Within PBEsol, Ti3SiN2 in P6_3/mmc (on the lattice of Ti3GeN2) is found to have a DOS near EF (about ±0.4 eV) of 0.410 states/eV per atom.